LDA gives K2WCl4I2 (space group I4/mmm) a DOS near EF (about ±0.2 eV) of 0.940 states/eV per atom.
optB88-vdW gives CsGeI2Br (space group Pmmm) a calculated minimum vertical band gap of 1.946 eV.
SCAN predicts that AlB3N3P (space group Amm2) has a real part of the complex refractive index at 193 nm of 2.421 and an Im(ñ) at 193 nm of 1.438.
revTPSS predicts that PtCu3Al6 (space group P3m1) (biaxial ε∥ = +2.4%, (0001) plane) has a calculated energy band gap of 0.00 eV.
HSE predicts that CaFeCl5 (space group C2/c) (remark: not the ground state; doubtful: it includes the strain energy of another functional's geometry) has a formation energy of -1.64 eV/atom.
r²SCAN gives Cd4ZnSTe4 (space group Cm) an a-axis length of 14.81 Å, a unit-cell parameter b of 4.477 Å, a c-axis lattice parameter of 10.93 Å, a density of 5.558 g/cm³, a mean distance to the closest neighbouring atom of 2.649 Å and a β (conventional cell) of 119.3 degrees.
In the lab, MnPt3 (Cu3Au type, Pm-3m) shows an ordered moment of 3.6 μB (for Mn, 77 K, atomically ordered). optB88-vdW+SOC predicts that MnPt3 (space group P4/mmm) has a DOS near EF (about ±0.4 eV) of 0.872 states/eV per atom, a highest spin magnetic moment among all atomic sites of 3.198 Bohr magnetons and a largest magnitude of the atomic orbital moment μL of 0.061 Bohr magnetons.
PET-OMat-S (machine-learned potential) predicts that Be2Zn5S5Se2 (space group R3m) has a formation energy of -0.79 eV/atom.